First-principles data

Within DFT (r2SCAN), the (001) surface of Fe7Ge in I4/mmm is found to have a surface energy γ of 1.95 J m-2.
the orthorhombic TiW2CoB3 (131) surface in Cmcm (NSP calculation) was studied in DFT (r2SCAN), where its surface energy γ equals 3.57 J m-2.